DFT results

Q: What does harmonic transition-state theory on r²SCAN+rVV10//rev-vdW-DF2 give for CH₂CH(CH)O(ads) → CH₂CH(C)O(ads) + H(ads) on the Mo(111) surface (remark: the same calculation in rev-vdW-DF2 missed its lab check on barriers)?
A: The log10 of the forward rate coefficient in s⁻¹ at 200 °C is 10.9, the log10 of the forward rate coefficient in s⁻¹ at 300 °C is 11.3, the log10 of the forward rate coefficient in s⁻¹ at 400 °C is 11.5 and the log10 of the reverse rate coefficient in s⁻¹ per surface site at 300 °C, for unit coverages of the reacting species is 3.4.

Task: estimate the harmonic transition-state theory on r²SCAN+rVV10//rev-vdW-DF2 result for the reaction CH2C(C)CCHCHC(C)CCHO* → CCHCHC(C)CCHO* + CH2CC* on Ru(0001) (remark: the same calculation in rev-vdW-DF2 missed its lab check on barriers).
Answer: log10 of the forward rate coefficient in s⁻¹ at 200 °C 4.9, log10 of the forward rate coefficient in s⁻¹ at 300 °C 6.4, log10 of the forward rate coefficient in s⁻¹ at 400 °C 7.5 and log10 of the reverse rate coefficient in s⁻¹ per surface site at 300 °C, for unit coverages of the reacting species 2.3